Calculated properties

Task: estimate the revTPSS result for LuAg2In (space group Fm-3m).
Answer: density of states within about 0.2 eV of the Fermi level 0.326 states/eV per atom and mean Fermi velocity 7.718 10⁵ m/s

Q: What does GFN1-xTB (tight binding) give for AlGa6P3As4 (space group R3m) (remark: without LO-TO splitting)?
A: The highest zone-center phonon is 343 cm⁻¹.

Q: What does GW (G0W0 from PBE) give for NaKH2Te2 (space group Pm)?
A: The calculated band gap is 3.8 eV.

Q: What does GGA-PBEsol give for Mg6O5S (space group P2/m) (uniaxial strain ε = -2.25% along [010])?
A: The electron effective mass is 0.32 electron masses.

Q: What does MACE-MPA-0 (machine-learned potential) give for AlB3As4 (space group P-43m) (-3% biaxial strain in the (001) plane)?
A: The volume is 16 Å³ per atom.

Task: estimate the GGA-PBE result for Pt3Co3Fe2 (space group P-4m2) (+1.6% biaxial strain in (001), no Poisson relaxation).
Answer: density of states within about 0.2 eV of the Fermi level 0.815 states/eV per atom, spin polarisation near the Fermi level -60.15 %, largest spin moment on one atom 3.098 μB, energy relative to the unstrained cell 7.768 meV/atom and mean in-plane stress, positive in tension 6.730 GPa

Q: What does LDA give for ordered Ga0.25Al0.75As (space group Cm) (applied [001]–[010] shear of +3%)?
A: The electron effective mass is 0.13 electron masses.

Q: What does GGA-PBEsol give for ordered HgSe0.25Te0.75 (space group P-4m2)?
A: The lowest optical phonon at the zone centre (negative if imaginary) is 14.98 cm⁻¹.